Simulation summary

- interstitial H near the interface of nitrided SiO2 on the polar faces of 4H-SiC, 3.5 Å into the amorphous SiO2 from interface 1, the Si face, (0001), of 4H-SiC against nitrided SiO2, bonded to 1 O at charge +1, bonded to 1 Si at charge -1: HISS (remark: one site in one model; its depth differs with its charge; the same calculation in HSE06 missed its lab check) (+1/-1) charge transition level above the VBM of 4H-SiC 2.73 eV